{"compound": "Ba2CaO9ScTi2", "space_group": "P-3m1", "method": "DFT-r2SCAN", "ρ [g/cm³]": 5.141, "average nearest-neighbor distance [Å]": 2.128, "unit-cell parameter a [Å]": 5.666, "cell parameter along the c axis [Å]": 6.963, "mean Ba–neighbor distance (12 nearest neighbors) [Å]": 2.855, "mean Ca–neighbor distance (12 nearest neighbors) [Å]": 2.802}